monoclinic hafnium oxide, sulfur substitutional on oxygen adjacent to an yttrium substitutional on hafnium, charge state +1, at the O site coordinated by 3 Hf at 2.04–2.14 Å | DFT (r2SCAN) (remark: such values missed their lab check) | O 1s binding energy shift relative to defect-free bulk in the initial-state approximation (single atom 1.8 Å from the defect centre): 2.21 eV | O 1s binding energy shift from the defect-free crystal in the initial-state approximation, for one atom 2.3 Å from the defect centre (lower value of 2 site types at this distance): 0.08 eV | initial-state ΔEB(O 1s) w.r.t. perfect crystal (one atom at r = 2.3 Å from defect center, higher-valued of 2 site types at this r): 0.20 eV | O 1s binding energy shift relative to defect-free bulk in the initial-state approximation (single atom 3.0 Å from the defect centre): 0.17 eV | O 1s binding energy shift from the defect-free crystal in the initial-state approximation, for one atom 3.2 Å from the defect centre (lower value of 2 site types at this distance): 0.01 eV | initial-state ΔEB(O 1s) w.r.t. perfect crystal (one atom at r = 3.2 Å from defect center, higher-valued of 2 site types at this r): 0.34 eV
amorphous SiO2 with 4.1 × 10¹⁴ OH groups/cm², reaction O-H* + O-Sn(iPr)(NMe2)2* → (O)2Sn(iPr)(NMe2)* + HNMe2 (later ligand exchange; following O-H* + Sn(iPr)(NMe2)3 → O-Sn(iPr)(NMe2)2* + HNMe2; the grafted Sn is bonded to one O of the surface), A_cell = 1.45 nm² | RPBE//r²SCAN+rVV10 (remark: r2SCAN+rVV10 missed its lab check on barriers; may be largely strain; one patch of a glass that a learned potential made) | energy barrier: 0.42 eV | ΔE‡_rev (adsorbed products → TS): 0.18 eV | overall energy barrier including desorption (largest rise from any state to a subsequent one): 0.42 eV
fluorinated α-Al2O3(0001) with 15.3 bridging F per nm², recoil ejection of F from the surface, PKA: outermost F, 2 F-Al bonds to the surface, recoil energy 13.18 eV at polar angle 50° from the outward normal, random unblocked azimuth, 1.37 nm² cell, 0 K, single MD trajectory | r²SCAN molecular dynamics | restoring force on F at 67.16 fs: 0.27 eV/Å
monoclinic zirconia, gallium substitutional on zirconium adjacent to a hafnium substitutional on zirconium, defect charge 0, electron spin 1/2, point symmetry ~C1 | PBEsol on HSE06 geometries (remark: a lower, rearranged state exists) | total spin population on the Ga atoms: -0.01 electrons | total spin population on the Hf atoms: 0.00 electrons | total spin population on the O atoms: 1.04 electrons | total spin population on the Zr atoms: -0.04 electrons
H/Si(100)-(2×1) with H-Si-Si-H dimers, etch step H(g) → H (on the site's neighbour Si), with none of the surface's bonds parted, though Si-Si is stretched to 2.9 Å (the first reaction of H• near the C-Si back bond of (*Si)2(*SiH)CH; C in place of the reacting Si atom), A_cell = 1.18 nm² | r²SCAN+rVV10 | interatomic distance between the newly bonded Si and H atoms in the product: 1.52 Å
single-atom Sn on H-saturated diamond(111) (one H per top-layer C) | transition-state theory on rev-vdW-DF2 (remark: the same calculation in r2SCAN+rVV10 missed its lab check on barriers; the search for paths was incomplete; a saddle lies slightly off the traced path; the prefactor is assumed, and may be tenfold off; only a scale, as the barrier is under 3 kT) | adatom hop rate per path along the easy diffusion direction at 25 °C: 5.1e+12 s⁻¹ | adatom hop rate per path along the easy diffusion direction at 100 °C: 6.7e+12 s⁻¹ | adatom hop rate per path along the easy diffusion direction at 250 °C: 9.8e+12 s⁻¹ | adatom hop rate per path along the easy diffusion direction at 400 °C: 1.3e+13 s⁻¹